DFT results

## C12H34Gd2N2O26P4 (P-1, No. 2)
r2SCAN+rVV10 results
average partial charge on nitrogen by Bader partitioning: -1.08 e
average partial charge on hydrogen by Bader partitioning: 0.37 e
average partial charge on gadolinium by Bader partitioning: 2.32 e
average partial charge on carbon by Bader partitioning: 0.51 e
average partial charge on phosphorus by Bader partitioning: 3.69 e
average partial charge on oxygen by Bader partitioning: -1.38 e